When Au3K3Cs (space group P63/m) is calculated with r2SCAN, the formation energy is -0.28 eV/atom.
When SrYPd4Ga2 (space group P-6m2) is calculated with PBEsol, the formation energy is -0.79 eV/atom.